First-principles data

We ran DFT (PBEsol) on RuNiSi2 in P21 (-3.6% biaxial strain in the (001) plane) and found that its elastic strain energy is 40.64 meV atom⁻¹ and its average in-plane stress (tensile positive) is -15.73 GPa.
We ran DFT (PBEsol) on Sc4GaN5 (scandium gallium nitride) in R-3m and found that its V/N is 11 Å³ per atom.
When tetragonal yttrium oxychloride (lattice parameters set to PrOCl values) is calculated with DFT (PBEsol), the modulus of rigidity (Hill average) is 15.87 GPa, the E_VRH is 40.71 GPa, the single-crystal elastic constant C11 is 130.8 GPa, the single-crystal elastic constant C12 is 29.17 GPa and the single-crystal elastic constant C13 is 39.16 GPa.
We ran PW91 on tetragonal BaTiO3 in P4mm (-0.5% biaxial strain in the (001) plane) and found that its theoretical Eg is 1.8 eV. Experimentally, unstrained BaTiO3 (tetragonal, P4mm) has a band gap of 3.2 eV (approximate).
When CoNiCuIn intermetallic in F-43m (lattice parameters set to CoNiCuAl values) is calculated with DFT (PBEsol) (remark: doubtful), the density of states within about 0.2 eV of the Fermi energy is 0.928 states/eV per atom.
When In2GaAlSe6 (indium gallium aluminum selenide) in Cm is calculated with SevenNet-0 (machine-learned potential), the lowest Γ-point phonon frequency excluding acoustic modes (imaginary reported as negative) is 34.80 cm-1.
We ran DFT (PBE) on a sheet of ZrSe2 and found that its average in-plane Young's modulus of the sheet is 61.57 N/m.
We ran DFT (PBEsol) on TaSi2 (tantalum disilicide) in I4/mmm and found that its Fermi-level density of states is 0.281 states/eV per atom, its Fermi velocity averaged over the Fermi surface is 7.701 10⁵ m/s and its energy per atom referenced to the Fddd structure is 36.47 meV atom⁻¹.